Within DFT (LDA), an NbOI₂-type monolayer of TaOClI (Cl above, I below) (high-symmetry nonpolar form, relaxed lattice) (remark: not checked against measurements; it has no polar well) is found to have an energy relative to the polar phase of 0.0 meV per 8-atom cell.
a monolayer of NbOF₂ isostructural with NbOI₂ (with the ferroelectric distortion removed, ferroelectric-phase lattice kept) was studied in DFT (r2SCAN) (remark: not checked against measurements), where its energy relative to the polar phase equals 17.30 meV per 8-atom cell.